a-InGaZnO4 (cooling rate 270 K/ps), O atom (bonded to 2 In and 1 Ga; 2.65 Å from the defect) at interstitial H (charge -1; as a hydroxyl; nearest metals Zn at 2.4 Å, Ga at 2.4 Å, Ga at 2.5 Å, In at 2.7 Å and Zn at 2.7 Å) by LAK on r2SCAN geometries (remark: such values missed their lab check; a learned potential made the glass; the structure isn't a minimum in HSE06; it may ionize in a larger cell; metals trap two of the electrons, and in HSE06 such forms are almost never as stable as charge +1) → C_Q (e²qQ/h) of ¹⁷O 3.62 MHz